Formula	Symmetry	System	Method	Remark	Result
CrRu5Al4	P4/mmm, #123	(110) surface plane, 8.4-Å-thick slab	r2SCAN	-	⟨dNN⟩ 2.546 Å; distance between the top and bottom atomic planes of the slab 6.362 Å; minimum distance between any two atoms 2.501 Å
CoPt5	P-62m, #189	(10-10) surface plane, 16.4-Å-thick slab	PBEsol	-	net magnetic moment μ 0.63 Bohr magnetons per atom
SrGa4O7	Pmn21	neutral Sr interstitial, 48-atom cell	SG4	-	computed largest spacing between adjacent energy levels near the Fermi level 1.948 eV; computed occupied-unoccupied gap 1.948 eV
IrRhNi2	I-4m2	(100) surface, 5.4 Å film	PBEsol	-	mean density of states in a window of roughly ±0.2 eV centred on EF 1.845 states/eV per atom
Bi2Sb4Se3Te6	Cm, #8	-	r2SCAN+D3(BJ)	-	harmonic average of the effective mass of holes over crystal directions 0.127 mₑ
Ca9In4	I4/m, #87	(101) surface plane, 9.8-Å-thick slab	PBEsol	-	mean density of states in a window of roughly ±0.2 eV centred on EF 0.760 states/eV per atom
MnAs2F12	P-1, #2	2D slab, 1L	r2SCAN	-	E_vac − E_VBM 8.58 eV
Cu2Al	Cmcm, #63	(001) surface plane, 4.2-Å-thick slab	LDA	doubtful: it includes the strain energy of another functional's geometry	surface energy σ 1.49 J m-2
Mg2HfGa5	C2/m, #12	-	BEEF-vdW	doubtful	mean density of states in a window of roughly ±0.4 eV centred on EF 0.374 states/eV per atom
Hf4Pt4Zn3Cd	P-1, #2	-	PET-OMat-S (machine-learned potential)	-	polycrystalline shear wave velocity 1.988 km/s; elastic-constant Debye temperature TD 254.6 K
Hg2Zn3S4Se	Cm, #8	(010) surface plane, 5.9-Å-thick slab	HSE06	-	E_vac − E_CBM 3.86 eV
InGa5P6	R3, #146	Si substituting for In (SiIn), 1 in every 4 substituted	SOGGA	doubtful: it includes the strain energy of another functional's geometry	substitutional energy 0.68 eV
SrIrCuZn	R3m, #160	(11-20) surface plane, 6.4-Å-thick slab	r2SCAN+SOC	-	surface energy σ 1.16 J m-2
MgRuIn2	Cmcm, #63	Os substituting for Ru (OsRu), 1 in every 6 substituted	LDA	-	mean density of states in a window of roughly ±0.4 eV centred on EF 0.448 states/eV per atom
PbB2Se4	I422, #97	(100) surface plane, 7.4-Å-thick slab	HSE06	-	surface energy σ 0.17 J m-2
Sc5Pt4Zn	P4/mmm, #123	-	HSE06	doubtful: it includes the strain energy of another functional's geometry	formation energy per atom -1.20 eV/atom